[PBEsol] antipolar orthorhombic (Pbca) HfO2 with Si on 6.25% of the cation sites, stress-free, one quasi-random Hf30Si2O64 cell (remark: not checked against measurements): min(apc, bpc, cpc) = 4.975 Å, bpc (apc ≤ bpc ≤ cpc) = 5.041 Å, longest pseudocubic lattice constant = 5.179 Å
[r2SCAN+rVV10] Si-doped polar orthorhombic HfO₂ (Pca2₁) with Si on 6.25% of cation sites, clamped to the polar phase's (001) plane at +1% biaxial strain, in its own lowest orientation, one quasi-random Hf30Si2O64 cell (remark: not checked against measurements): min(apc, bpc, cpc) = 4.964 Å, bpc (apc ≤ bpc ≤ cpc) = 5.037 Å, longest pseudocubic lattice constant = 5.323 Å
[r2SCAN] antipolar orthorhombic (Pbca) HfO₂ doped with 6.25 cat.% Ti, stress-free, one quasi-random Hf30Ti2O64 cell (remark: not checked against measurements): min(apc, bpc, cpc) = 4.987 Å, bpc (apc ≤ bpc ≤ cpc) = 5.048 Å, longest pseudocubic lattice constant = 5.214 Å
[PBEsol] monoclinic (P21/c) HfO2 with Al on 6.25% of the cation sites and Ta on 6.25% of the cation sites, clamped to the polar phase's (001) plane at -2% biaxial strain, in its own lowest orientation, one quasi-random Hf28Al2Ta2O64 cell (remark: not checked against measurements): min(apc, bpc, cpc) = 4.881 Å, bpc (apc ≤ bpc ≤ cpc) = 5.125 Å, longest pseudocubic lattice constant = 5.318 Å
[PBEsol] strontium-doped HfO₂ in the polar Pca2_1 phase, Sr on 3.12% of cation sites with compensating V_O on 1.56% of O sites, clamped to the polar phase's (001) plane at 0% biaxial strain, in its own lowest orientation, one quasi-random Hf31SrO63 cell (remark: not checked against measurements): min(apc, bpc, cpc) = 5.023 Å, bpc (apc ≤ bpc ≤ cpc) = 5.065 Å, longest pseudocubic lattice constant = 5.240 Å
[PBEsol] tetragonal polymorph of ZrO₂ (P42/nmc), clamped to the polar phase's (101) plane at +2% biaxial strain, in its own lowest orientation (remark: not checked against measurements): min(apc, bpc, cpc) = 5.066 Å, bpc (apc ≤ bpc ≤ cpc) = 5.152 Å, longest pseudocubic lattice constant = 5.208 Å
[PBEsol] monoclinic (P21/c) ZrO2 with Bi on 6.25% of the cation sites and compensating vacancies on 1.56% of the O sites, stress-free, one quasi-random Zr30Bi2O63 cell (remark: not checked against measurements): min(apc, bpc, cpc) = 5.142 Å, bpc (apc ≤ bpc ≤ cpc) = 5.247 Å, longest pseudocubic lattice constant = 5.308 Å
[PBEsol] monoclinic (P21/c) ZrO2 with Mg on 6.25% of the cation sites and compensating vacancies on 3.12% of the O sites, clamped to the polar phase's (001) plane at +2% biaxial strain, in its own lowest orientation, one quasi-random Zr30Mg2O62 cell (remark: not checked against measurements): min(apc, bpc, cpc) = 5.135 Å, bpc (apc ≤ bpc ≤ cpc) = 5.157 Å, longest pseudocubic lattice constant = 5.332 Å
[r2SCAN+rVV10] tetragonal (P42/nmc) Hf0.5Zr0.5O2 with La on 6.25% of the cation sites, Ti on 3.12% of the cation sites and compensating vacancies on 1.56% of the O sites, stress-free, one quasi-random Zr15Hf14La2TiO63 cell (remark: not checked against measurements): min(apc, bpc, cpc) = 5.103 Å, bpc (apc ≤ bpc ≤ cpc) = 5.121 Å, longest pseudocubic lattice constant = 5.194 Å
[LDA] (V, N)-codoped Pbcn HfO₂ with 3.12% of the cations replaced by V and 1.56% of the anions by N, stress-free, one quasi-random Hf31VO63N cell (remark: not checked against measurements): min(apc, bpc, cpc) = 4.872 Å, bpc (apc ≤ bpc ≤ cpc) = 5.131 Å, longest pseudocubic lattice constant = 5.638 Å
[r2SCAN] scandium-doped ZrO₂ in the polar Pca2_1 phase, Sc on 6.25% of cation sites with compensating V_O on 1.56% of O sites, clamped to the polar phase's (001) plane at +3% biaxial strain, in its own lowest orientation, one quasi-random Zr30Sc2O63 cell (remark: not checked against measurements): min(apc, bpc, cpc) = 4.989 Å, bpc (apc ≤ bpc ≤ cpc) = 5.223 Å, longest pseudocubic lattice constant = 5.434 Å
[r2SCAN] monoclinic HfO₂, space group P21/c, doped with cobalt (3.12% of cation sites) and containing 1.56% compensating oxygen vacancies, stress-free, one quasi-random Hf31CoO63 cell (remark: not checked against measurements): min(apc, bpc, cpc) = 5.118 Å, bpc (apc ≤ bpc ≤ cpc) = 5.171 Å, longest pseudocubic lattice constant = 5.294 Å
[LDA] P42/nmc Y:ZrO₂ (12.5% Y on the cation sublattice, 3.12% compensating V_O on the O sublattice, dopants filling adjacent (010) cation planes in sequence, indexed in the polar-phase cell), stress-free, Zr28Y4O62 cell: min(apc, bpc, cpc) = 5.078 Å, bpc (apc ≤ bpc ≤ cpc) = 5.080 Å, longest pseudocubic lattice constant = 5.089 Å
[HSE06] tetragonal HfO₂ in P42/nmc with Sn at 6.25% of the cation sites and uncompensated O vacancies at 3.12% of the O sites, stress-free, one quasi-random Hf30Sn2O62 cell (remark: not checked against measurements; the tetragonal cell is distorted, and is tetragonal only on average): min(apc, bpc, cpc) = 5.073 Å, bpc (apc ≤ bpc ≤ cpc) = 5.078 Å, longest pseudocubic lattice constant = 5.213 Å
[LDA] Ce-doped polar orthorhombic HfO₂ (Pca2₁) with Ce on 6.25% of cation sites, clamped to the polar phase's (001) plane at -3% biaxial strain, in its own lowest orientation, one quasi-random Hf30Ce2O64 cell (remark: not checked against measurements): min(apc, bpc, cpc) = 4.856 Å, bpc (apc ≤ bpc ≤ cpc) = 5.044 Å, longest pseudocubic lattice constant = 5.262 Å
[r2SCAN+rVV10] non-polar Pbcn phase of HfO₂ with 3.12% of the cations replaced by In and 3.12% by Ta, stress-free, one quasi-random Hf30InTaO64 cell (remark: not checked against measurements): min(apc, bpc, cpc) = 4.896 Å, bpc (apc ≤ bpc ≤ cpc) = 5.204 Å, longest pseudocubic lattice constant = 5.717 Å